Calculations on BiPt$_{4}$La (space group F$\bar{4}$3m, no. 216) with r2SCAN meta-GGA yield a reflectance dip wavelength of 670 nm and a reflectance at the dip minimum of 49 %.
With r2SCAN meta-GGA, we obtain for MgRu2Si (space group Fm-3m) a reflectance dip wavelength of 570 nm and a reflectance at the dip minimum of 24 %.
Calculations on Ga$_{3}$Zn$_{4}$Y (space group P4/mmm, no. 123) with r2SCAN meta-GGA yield a reflectance dip wavelength of 700 nm and a reflectance at the dip minimum of 47 %.
Calculations on Cu$_{8}$AgSe$_{6}$ (space group R$\bar{3}$, no. 148) with r2SCAN meta-GGA yield a reflectance dip wavelength of 610 nm and a reflectance at the dip minimum of 21 %.
With r2SCAN meta-GGA, we obtain for Al$_{8}$RhSc$_{2}$ (space group P4/mmm, no. 123) a reflectance dip wavelength of 720 nm and a reflectance at the dip minimum of 53 %.
Calculations on ordered Li$_{3}$Mg$_{1.5}$Zn$_{0.5}$ (space group P2$_{1}$/m, no. 11) with r2SCAN meta-GGA yield a reflectance dip wavelength of 650 nm and a reflectance at the dip minimum of 69 %.
With r2SCAN+rVV10, we obtain for Bi$_{3}$ZnBa (space group Pmn2$_{1}$, no. 31) a reflectance dip wavelength of 470 nm and a reflectance at the dip minimum of 46 %.
With r2SCAN meta-GGA, we obtain for Y3Rh2Ir (space group P-3m1) a reflectance dip wavelength of 420 nm and a reflectance at the dip minimum of 31 %.
With r2SCAN meta-GGA, we obtain for La2ScAlO (space group P4/mmm) a reflectance dip wavelength of 660 nm and a reflectance at the dip minimum of 50 %.
With r2SCAN meta-GGA, we obtain for Ir$_{2}$NiMg$_{8}$ (space group C2/m, no. 12) a reflectance dip wavelength of 460 nm and a reflectance at the dip minimum of 54 %.
Calculations on InHf2Te4 (space group P2/m) with r2SCAN+rVV10 yield a reflectance dip wavelength of 420 nm and a reflectance at the dip minimum of 31 %.
Calculations on Pt$_{2}$Ni$_{2}$La$_{3}$Ge$_{4}$ (space group Immm, no. 71) with r2SCAN meta-GGA yield a reflectance dip wavelength of 540 nm and a reflectance at the dip minimum of 37 %.